Simulation summary

PBE+D3 run on type-I clathrate Ba₄Cu₃Ge₂₀ finished: formation energy = -0.31 eV/atom
PBE run on γ′-trinickel aluminide finished: lattice constant a = 3.567 Å; vs measured: a = 3.56 Å (L12, no ternary addition)